[DFT-PBE] HfTiC in Cmmm, (100) facet, 14.1-Å-thick slab: E_vac − E_F = 3.43 eV
[DFT (LDA)] V2CB in P4/mmm, (110) facet, 8.4-Å-thick slab: E_vac − E_F = 4.90 eV